Computed values

formula	space group	case	method	remark	smallest-magnitude principal value of the ²⁹Si hyperfine tensor [MHz]	intermediate-magnitude principal value of the ²⁹Si hyperfine tensor [MHz]	largest-magnitude principal component of A(²⁹Si) [MHz]
diamond cubic silicon	-	substitutional gold complexed with substitutional antimony (Au_Si–Sb_Si), charge +1, spin 1/2, about Cs symmetry, nucleus: Si with 4 Si at 2.35 to 2.37 Å, 6.07 Å from the atom with the most spin, mean of 2 alike	HSE06	the ground state is unsure; the isotropic part lacks core polarization	-10.3	-11.2	-24.3
3C-silicon carbide	F-43m	carbon-site boron complexed with carbon-site nitrogen (B_C–N_C), 3C polytype, charge +1, spin 1/2, about Cs symmetry, nucleus: Si with 3 C at 1.87 to 1.90 Å and 1 B at 1.98 Å, 1.98 Å from the atom with the most spin, mean of 2 alike	HSE06	the isotropic part lacks core polarization	-0.51	-2.40	-53.9